Simulation summary

crystal; space group; case; functional; remark; result
trigonal PtRbO6Cl; #149; +0.5% uniaxial strain along [0001]; SevenNet-0 (machine-learned potential); -; "energy relative to the unstrained cell 0.069 meV/atom; uniaxial stress, positive in tension 0.292 GPa"
trigonal CrMo2S2Se4; #156; -1% biaxial strain in the (0001) plane; r2SCAN+rVV10; "not the ground state; doubtful"; "energy relative to the unstrained cell 2.775 meV/atom; mean in-plane stress, positive in tension -2.253 GPa"
orthorhombic PtNb; #38; +1% uniaxial strain along [001]; PET-MAD-S 1.6 (machine-learned potential); -; "energy relative to the unstrained cell 0.699 meV/atom; uniaxial stress, positive in tension 1.397 GPa"
Ba2Au2Sn; Immm; -1.5% biaxial strain in the (100) plane; MACE-MPA-0 (machine-learned potential); -; "energy relative to the unstrained cell 2.449 meV/atom; mean in-plane stress, positive in tension -0.848 GPa"
rhombohedral Pb2ScNaO6; #146; +0.5% biaxial strain in the (10-10) plane; r2SCAN; -; "energy relative to the unstrained cell 0.383 meV/atom; mean in-plane stress, positive in tension 0.919 GPa"
SrZrO3; Pnma; +2% biaxial strain in the (001) plane, other dimensions held; PET-OMat-S (machine-learned potential); -; "energy relative to the unstrained cell 11.56 meV/atom; mean in-plane stress, positive in tension 6.253 GPa"
ZrO2; P42/nmc; +3% shear strain between [100] and [001]; PBEsol; -; "energy relative to the unstrained cell 1.035 meV/atom; shear stress 0.996 GPa"
trigonal HgGeS; #156; +2.4% biaxial strain in the (0001) plane; optB86b-vdW; -; "energy relative to the unstrained cell 3.821 meV/atom; mean in-plane stress, positive in tension 0.905 GPa"